Computed values

According to DFT (PBEsol), interstitial F at the Σ3 (111)[1-10] symmetric tilt grain boundary in CsCl-type IrAl (one solute atom per 0.62 nm²) (remark: not checked against measurements; the fracture surfaces are metastable) has a change in Griffith work of interfacial separation per solute atom (Rice-Wang, negative if embrittling), solute at the energetically preferred site on either fracture surface of -2.97 eV.